formula  symmetry  case  method  remark  total magnetization of the cell [Bohr magnetons]  largest local magnetic moment (spin contribution) [Bohr magnetons]
Cd8Se7Te  P1  neutral Cd vacancy (site 7 of 8), 32-atom cell  revTPSS  doubtful  0.405  0.068